We ran ωB97M-V//ωB97X-D3(BJ) on the ligand redistribution SiH₃N(CH₃)₂(g) + SiCl₄(g) → SiH₂ClN(CH₃)₂(g) + SiHCl₃(g) (remark: not checked against measurements) and found that its activation enthalpy at 298 K (from separated reactants, singlet path) is 140.3 kJ/mol.
We ran PBE0-D3(BJ)//ωB97X-D3(BJ) on the gas-phase oxidative addition WCp2 + CH3OH → WH(CH3O)Cp2 (remark: the same calculation in ωB97M-V missed its lab check on activation energies; strong spin-orbit coupling is left out) and found that its activation enthalpy at 298 K (from separated reactants, triplet path) is 102.7 kJ/mol.
When the gas-phase abstraction Ir(MeCp)(chd) + O → Ir(cyclo[C(CH2)CHCHCHCH])(chd) + OH (chd: 1,3-cyclohexadiene) is calculated with PBE0-D3(BJ)//ωB97X-D3(BJ) (remark: the same calculation in ωB97M-V missed its lab check on activation energies; a lower saddle may exist), the activation enthalpy at 298 K (from separated reactants, triplet path) is -16.3 kJ/mol.
When the gas-phase reaction CoCp(CO)2 + H2O → Co(OH)(CO)2 + CpH is calculated with r²SCAN-D4//PBE0-D3(BJ) (remark: not checked against measurements; the saddle lies below the separated products; the products need a change of spin; the barrier from the reactants' complex may be much higher), the activation enthalpy at 298 K (one step, from separated reactants) is 145.2 kJ/mol.